Formula  System  Method  Remark  Result
Mo(110) surface with a 1/2 ML (2×1) oxygen overlayer in threefold sites  surface Mo atom (bonded to 2 O and 10 Mo, and to Cl of the adsorbate; 1.1 Å below the adsorbate-free surface's top heavy atom; one of 2 alike) beside reacted WCl5 (split into Cl4W (on Mo and O) and Cl (on Mo)), 0.89 nm⁻² coverage  PBEsol ΔSCF on r²SCAN+rVV10 geometries  its lab check passed, but had no case like this; other products may be lower  BE(Mo 3d5/2) relative to the Fermi edge with single-line experimental calibration 228.24 eV; binding energy offset of the molybdenum 3d5/2 photoemission peak from the substrate's own peak 0.34 eV
Mo(110)/a-Al2O3/Mo(110) MIM structure with 6.2 added oxygen atoms per nm²  Mo atom (bonded to 1 H at 1.89 Å and 8 Mo at 2.62 to 3.19 Å; bonded to the added H; in the electrode's outer plane) at H on O's site (1.0 Å outside the electrode's outer plane) in a stack  r²SCAN ΔSCF  atoms' shifts narrowly missed their lab check; one small model of the interface; the stack has a lower, rebuilt form  Mo 3d5/2 XPS peak position in binding energy (EF = 0, calibrated to one measured peak) 227.99 eV; ΔEB(Mo 3d) relative to the electrode-interior average without the defect -0.07 eV